DFT-PBEsol predicts that the (0001) surface of rhombohedral Cu<sub>3</sub>IrMg<sub>2</sub> in #166 has a surface energy of 1.61 J/m². DFT-r2SCAN gives the (010) surface of orthorhombic Hf<sub>3</sub>C<sub>2</sub> in #70 a surface energy of 2.09 J/m².